Simulation summary

We ran PET-OMAD-S (machine-learned potential) on Mo2SSe2Te in P3m1, No. 156 (P3m1 site ordering, fraction of unlike pairs = 4%) (remark: doubtful: it includes the strain energy of another functional's geometry) and found that its energy difference ΔE with respect to the P3m1 arrangement having 8% dissimilar-atom pairs is 3.391 meV/atom.